First-principles data

Crystal & Space group & Method & Result \\
\hline
intermetallic RhCuZn4 & Cmcm & r²SCAN & unscreened free-electron (Drude) plasma energy 5.67 eV; unscreened plasma energy (minimum over polarisation directions) 5.22 eV; ħω of the lowest plasmon 14.18 eV; plasmonic figure of merit −ε′/ε″ at 633 nm 0.54; solar absorptance α_s (opaque) 33 %; light transmittance τ_v of a 10 nm layer 32 % \\
TiTaCo2 & P4/mmm & r²SCAN & unscreened free-electron (Drude) plasma energy 4.05 eV; unscreened plasma energy (minimum over polarisation directions) 3.94 eV; ħω of the lowest plasmon 16.63 eV; solar absorptance α_s (opaque) 48 %; light transmittance τ_v of a 10 nm layer 22 %; spectral width of the indefinite-permittivity range 0.00 eV \\
yttrium iridium copper germanide (Y2Ir4CuGe3) & P-4m2 & r²SCAN & unscreened free-electron (Drude) plasma energy 3.52 eV; unscreened plasma energy (minimum over polarisation directions) 2.46 eV; ħω of the lowest plasmon 18.65 eV; plasmonic figure of merit −ε′/ε″ at 633 nm 0.13; solar absorptance α_s (opaque) 45 %; light transmittance τ_v of a 10 nm layer 25 % \\
ruthenium aluminum boride (Ru4Al3B2) & P4/mmm & r²SCAN & unscreened free-electron (Drude) plasma energy 3.36 eV; unscreened plasma energy (minimum over polarisation directions) 2.83 eV; solar absorptance α_s (opaque) 52 %; light transmittance τ_v of a 10 nm layer 30 %; average interband dielectric loss factor ε″ over the 800–2500 nm band 19 \\
ordered Sr0.75Ca0.25Sn3 & P4/mmm & r²SCAN & unscreened free-electron (Drude) plasma energy 4.64 eV; ħω of the lowest plasmon 12.96 eV; plasmonic figure of merit −ε′/ε″ at 633 nm 1.6; solar absorptance α_s (opaque) 18 %; light transmittance τ_v of a 10 nm layer 19 %; spectral width of the indefinite-permittivity range 0.00 eV \\
intermetallic YMg3Ag2 & C2/m & r²SCAN & unscreened free-electron (Drude) plasma energy 4.39 eV; unscreened plasma energy (minimum over polarisation directions) 3.60 eV; ħω of the lowest plasmon 10.97 eV; plasmonic figure of merit −ε′/ε″ at 633 nm 0.79; solar absorptance α_s (opaque) 27 %; light transmittance τ_v of a 10 nm layer 28 % \\
TiNbCo & Cmcm & r²SCAN & unscreened free-electron (Drude) plasma energy 4.02 eV; unscreened plasma energy (minimum over polarisation directions) 3.31 eV; ħω of the lowest plasmon 18.59 eV; solar absorptance α_s (opaque) 40 %; light transmittance τ_v of a 10 nm layer 14 %; spectral width of the indefinite-permittivity range 0.00 eV \\
intermetallic LaNi2Ag3 & P6/mmm & r²SCAN & unscreened free-electron (Drude) plasma energy 3.74 eV; unscreened plasma energy (minimum over polarisation directions) 3.33 eV; ħω of the lowest plasmon 9.78 eV; plasmonic figure of merit −ε′/ε″ at 633 nm 0.48; solar absorptance α_s (opaque) 34 %; light transmittance τ_v of a 10 nm layer 29 % \\